Simulation summary

We ran BEEF-vdW on the (001) surface of Y2Ge3 [Immm] (12.5 Å film) and found that its DOS near EF (about ±0.2 eV) is 0.639 states/eV per atom.
We ran r2SCAN+SOC on Ca₃PdIn₃Ge₂ (10-10) [P-62m] (t_film = 18.9 Å) (remark: doubtful: it includes the strain energy of another functional's geometry) and found that its surface energy is 0.9 J/m^2.
When substitutional antimony on the selenium site (next to 2 Hf and 1 Ti) in ordered Hf₀.₇₅Ti₀.₂₅S₁.₂₅Se₀.₇₅ [Cm] (1/9 substitution) is calculated with r2SCAN+D3(BJ)-ATM (remark: doubtful), the energy of substitution is 2.7 eV.
We ran r2SCAN on substitutional zirconium on the actinium site in AcIrH₆ [R-3m] (1/4 substitution) and found that its total magnetic moment per cell is 1 μ_B and its largest atomic spin magnetic moment is 0.736 μ_B.
We ran DD-RSH-CAM on ordered Hg₀.₃₇₅Zn₀.₆₂₅S [Pm] and found that its calculated max. energy gap near EF is 2.253 eV and its calculated electronic gap between occupied and empty levels is 2.253 eV.
We ran MACE-MPA-0 (machine-learned potential) on CrMoRu₆Al₄ [Amm2] and found that its modulus of rigidity (Hill average) is 127.8 GPa, its Hill-averaged Young's modulus is 326.8 GPa, its maximum zone-centre phonon frequency ω_max of the modelled cell is 322.2 cm^-1, its energy of mixing ΔE_mix (reference states: CrRu₃Al₂ and MoRu₃Al₂, both in space group Cmmm) is -6.220 meV/atom, its ν_VRH is 0.279 and its speed of sound (longitudinal, polycrystalline) is 6.951 km/s.
We ran HSE06 on a neutral vacant arsenic site (site 2 of 3) in GaAl₅As₃Sb₃ [Pm] (24-atom host supercell, chemical potentials taken from the elemental phases) (remark: doubtful: it includes the strain energy of another functional's geometry) and found that its defect formation enthalpy ΔHf is 4.2 eV.
We ran PBEsol on substitutional manganese on the cobalt site in SrCo₂C₂ [I4/mmm] (1/10 substitution) and found that its DOS near EF (about ±0.4 eV) is 0.353 states/eV per atom.
When a neutral vacant silver site in NaAgV₂O₄F₄ [P2/c] (48-atom simulation cell) is calculated with LDA, the calculated max. energy gap near EF is 1.901 eV and the calculated electronic gap between occupied and empty levels is 0.000 eV.
When Ca₃Ga₄Si₂ (110) [C2/m] (t_film = 7.8 Å) is calculated with LDA, the workfunction is 4.2 eV.
When FePd₃Au [C2/c] is calculated with EAM (force field) (remark: without LO-TO splitting), the maximum zone-center phonon frequency (no LO-TO splitting) is 212 cm^-1.
We ran LDA on Ti₂RhPtCu₂Al₂ [P-4m2] and found that its DOS near EF (about ±0.4 eV) is 0.574 states/eV per atom.
We ran r2SCAN+SOC on a neutral Cu vacancy (next to 1 Au, 1 Cu, 1 Pd and 5 Sn) in PdAu3Cu3Sn5 [Cm] (36-atom cell, from the pure elements) (remark: doubtful: it includes the strain energy of another functional's geometry) and found that its defect formation enthalpy ΔHf is 0.4 eV.
We ran HSE06+D3(BJ) on a neutral vacant selenium site (site 3 of 6) in ordered GaTe₀.₁₂₅Se₀.₇₅S₀.₁₂₅ [P3m1] (48-atom host supercell, chemical potentials taken from the elemental phases) (remark: doubtful: it includes the strain energy of another functional's geometry) and found that its defect formation enthalpy ΔHf is 3.5 eV.
When VCo₂Ni₃ [Cm] is calculated with PBEsol (remark: doubtful), the ΔHf is -0.1 eV atom⁻¹.
When the (100) surface of ScSeS [P21] (3.7 Å film) is calculated with HSE06 (remark: doubtful: the cell's symmetry or starting geometry may have kept it from a lower structure), the DOS near EF (about ±0.2 eV) is 0.148 states/eV per atom.
We ran r2SCAN on substitutional copper on the gold site in FrKAu₄P₂ [I-4m2] (1/16 substitution) and found that its energy of substitution is 0.3 eV.
When a neutral P-on-S antisite (site 5 of 6) in NaYP2S6 [P-1] (40-atom cell, from the pure elements) is calculated with r2SCAN, the defect formation enthalpy ΔHf is 2.3 eV.
We ran PBEsol on a (010) film of La2OS2 (about 8 Å thick (on the ordered crystal's own axes)) and found that its EA is 2.8 eV.
We ran r2SCAN+rVV10 on Ba₃Lu₂O₆ (101) [I4/mmm] (t_film = 12.6 Å) and found that its EA is 1.2 eV.
When Zn₂CdO₃ [Cmc2₁] is calculated with CHGNet 0.3.0 (machine-learned potential), the mean atomic volume is 14 A^3/atom.
When neutral antisite antimony on the gallium sublattice (site 3 of 3) in Ga₆AsSb₅ [C2] (36-atom host supercell, chemical potentials taken from the elemental phases) is calculated with r2SCAN+SOC (remark: doubtful: it includes the strain energy of another functional's geometry), the defect formation enthalpy ΔHf is 2.0 eV.
We ran rVV10 on substitutional antimony on the platinum site (site 1 of 2) in SnPt₃Se₈ [C2/m] (1/6 substitution) (remark: doubtful: it relaxed to a cell whose proportions differ from the given one's by over 8%) and found that its energy of substitution is 0.9 eV.
We ran PBEsol on V₂Te₃ [R-3] (remark: not the ground state) and found that its density ρ is 7.016 g/cm^3, its average nearest-neighbor distance is 2.698 Å, its lattice parameter along the a axis is 6.675 Å, its lattice constant c is 17.84 Å and its mean V–neighbor distance (6 nearest neighbors) is 2.706 Å.
We ran HSE06 on a neutral vacant tin site in ordered Sn₀.₅Ge₀.₅Si₂N₄ [I-4] (56-atom host supercell, chemical potentials taken from the elemental phases) and found that its defect formation enthalpy ΔHf is 7.8 eV.
We ran r2SCANh on substitutional hafnium on the titanium site in ordered Zr₀.₅Ti₀.₅SiO₄ [Cm] (1/4 substitution) and found that its calculated max. energy gap near EF is 4.422 eV and its calculated electronic gap between occupied and empty levels is 4.422 eV.
We ran r2SCAN+rVV10 on CoNiCu₆ (11-20) [P3m1] (t_film = 6.2 Å) and found that its net magnetic moment μ is 0.3 μB/atom.
When ZrTi₂Co₆P₆ [Fmmm] is calculated with optPBE-vdW (remark: doubtful: it includes the strain energy of another functional's geometry), the energy of mixing ΔE_mix (reference states: ZrCo₂P₂ and TiCo₂P₂, both in space group I4/mmm) is 3.670 meV/atom.
When a (110) thin film of CoGaGe (approximately 10 Å thick, indexed in the ordered unit cell, with Ni on the outermost Co sites) is calculated with AM05, the DOS near EF (about ±0.2 eV) is 0.636 states/eV per atom.
We ran r2SCAN+SOC on substitutional mercury on the zinc site (6-fold site) in TaZn₂ [P6₃/mmc] (1/24 substitution) (remark: doubtful: it includes the strain energy of another functional's geometry) and found that its energy of substitution is 1.0 eV.
We ran r2SCAN+rVV10 on the (101) surface of Cr2CoB2 [P4/mbm] (6.5 Å film) and found that its workfunction is 4.2 eV.
When Pt₅Zn₄Ga (110) [P4/mmm] (t_film = 8.0 Å) is calculated with PBEsol (remark: doubtful), the DOS near EF (about ±0.2 eV) is 0.403 states/eV per atom.